[GGA-PBEsol] AlB2-type MgB2, gallium dopant on a boron site (GaB), substitution level 1/48: mean density of states in a window of roughly ±0.4 eV centred on EF = 0.227 states/eV per atom